[DFT-HSE06] O-vacancy defect near the interface of an amorphous Al₂O₃ film on amorphous InGa₃Zn₂O₈, a-Al₂O₃ side, 1.2 Å from interface 2, site with 3 Al nearest neighbors, Fermi level at the valence band maximum of a-InGa₃Zn₂O₈, O₂ molecule reference (remark: one site in one model; not checked against measurements): formation energy for a defect charge of 0 = 6.28 eV
[r2SCAN+rVV10//rev-vdW-DF2] CH₃CH(CH₃)NCHCNC(CH₂)CH₃_ads on nickel (111) (remark: the same calculation in rev-vdW-DF2 missed its lab check; its magnetic state may differ from rev-vdW-DF2's): formation energy taking CH₄(g), NH₃(g) and H₂(g) as reference states = 7.69 eV
[HISS] V_O defect in the interface region of Al₂O₃ on Al₀.₂₅Ga₀.₇₅N(0001), 2.7 Å into amorphous Al₂O₃ from interface 1 (Ga face, (0001), of Al₀.₂₅Ga₀.₇₅N), site bonded to 4 Al, E_F at the Al₀.₂₅Ga₀.₇₅N VBM, relative to O₂ molecules (remark: one site in one model; not checked against measurements): formation energy for a defect charge of +1 = 3.01 eV
[rev-vdW-DF2] Ru(chd) adsorbed on Ru(0001), chd: 1,3-cyclohexadiene (remark: this method missed its lab check): formation energy (reference species: Ru(s), CH₄(g), H₂(g)) = 5.57 eV
[DFT-r2SCAN] O_i in a-InGaZnO₄ (quench rate 270 K/ps), at a site where it rests at charge 0 as a peroxide ion, with O bonded to Zn at 1.91 Å, Ga at 2.05 Å, and O bonded to Ga at 1.98 Å, Zn at 1.99 Å, Fermi level at the conduction band minimum, against ½O2 (remark: a learned potential made the glass; not checked against measurements, and a related check on crystals missed; one site in one model): energy of formation for charge state 0 = 0.68 eV, energy of formation for charge state -2 = -1.06 eV
[r2SCAN+rVV10//rev-vdW-DF2] CH2C(O)CHNCH adsorbed on Cu(111) (remark: the same calculation in rev-vdW-DF2 missed its lab check): formation energy relative to CH₄(g), NH₃(g), H₂O(g) and H₂(g) = 7.20 eV
[DFT-r2SCAN] hole-induced peroxide defect (self-trapped holes, net charge +2) in amorphous In-Ga-Zn oxide of atomic ratio In:Ga:Zn = 2:1:3, averaged over sites at the valence band maximum, Fermi level at the CBM, relative to the defect-free film (remark: a learned potential made the glass; not checked against measurements, and a related check on crystals missed): energy of formation for charge state +2 = 2.52 eV
[optB86b-vdW on r2SCAN geometries] TiN (titanium nitride) (space group Fm-3m), neutral titanium vacancy, chemical potentials bounded by the elemental phases or spontaneous vacancy formation, competing compounds not considered (remark: not checked against measurements): Ti-rich formation energy = 2.52 eV, N-rich formation energy = 0.00 eV
[r2SCAN+rVV10//rev-vdW-DF2] cyclo[CCHCHCHCHCH] adsorbed on Mo(321) (remark: the same calculation in rev-vdW-DF2 missed its lab check): E_f (vs. CH₄(g), H₂(g)) = 5.12 eV
[rev-vdW-DF2] CHC adsorbed on Al-terminated θ-CuAl2(001) (remark: this method missed its lab check; the surface itself rearranges): E_f (vs. CH₄(g), H₂(g)) = 3.26 eV
[RPBE//rev-vdW-DF2] NbHCp2 adsorbed on Si-terminated NbSi2(10-12) (remark: the same calculation in rev-vdW-DF2 missed its lab check): formation energy (reference species: Nb(s), CH₄(g), H₂(g)) = 11.79 eV
[optB88-vdW//rev-vdW-DF2] ring-C6 adsorbed on Ni/Si-terminated NiSi(111), ring-C6: a ring of bare carbon atoms (remark: the same calculation in rev-vdW-DF2 missed its lab check; the surface itself rearranges): E_f (vs. CH₄(g), H₂(g)) = 10.50 eV